First-principles data

Calculations on the hcp-Hf (21-31) twin GB with r2SCAN + Landauer transport (remark: this method missed its lab check; may depend on the cell's size) yield a Sharvin-corrected specific resistance of 3.10 fΩ m², a mean electron reflection probability of 61.5 % and an area-normalized Landauer conductance of 0.1986 ×10¹⁵ S/m².
Calculations on the Pd3Si-terminated Fe2P-type Pd2Si(0001) / 7.4 O atoms per nm² / Pd3Si2-terminated Fe2P-type Pd2Si(0001) junction (listed from the bottom up, close-packed rows parallel, the two leads aligned) with PBEsol + Landauer transport (remark: the same calculation in r2SCAN missed its lab check on sharp joins of pure metals; an idealized interface; may not be converged; a lower structure may exist) yield a Sharvin-corrected specific resistance of 3.68 fΩ m², a mean electron reflection probability of 63.5 % and an area-normalized Landauer conductance of 0.1726 ×10¹⁵ S/m².
With r2SCAN + Landauer transport, we obtain for the Si-rich antiphase boundary on (0 0 1) with displacement vector 1/3[0 0 1] in C11b WSi2 (remark: this method missed its lab check on pure metals' clean boundaries; sensitive to the cell, as the crystal has few channels) a Sharvin-corrected specific resistance of 2.61 fΩ m², a mean electron reflection probability of 26.2 % and an area-normalized Landauer conductance of 0.1002 ×10¹⁵ S/m².
With r2SCAN + Landauer transport, we obtain for the (20-25)[1-210] symmetric tilt grain boundary in hcp Ti (remark: this method missed its lab check) a Sharvin-corrected specific resistance of 1.50 fΩ m², a mean electron reflection probability of 49.7 % and an area-normalized Landauer conductance of 0.3317 ×10¹⁵ S/m².